Crystal, Symmetry, Method, Remark, Result
NiAl4Si, P4/mmm, PBEsol+DMFT, -, maximum dynamically screened moment of a d shell in the paramagnetic state 0.022 μ_B; largest instantaneous d-shell magnetic moment 0.949 μ_B; ratio of the quasiparticle effective mass to the band mass 1.026
Na2MnSnSTe3, Cm, DFT (r2SCAN), without LO-TO splitting, highest-frequency Γ mode without LO–TO splitting 298 cm⁻¹
Cs2SeF2Cl4, #139, DFT (LDA), -, ΔHf -1.74 eV/atom
Sn3SiO8, #148, M06-2X, -, calculated band gap 7.14 eV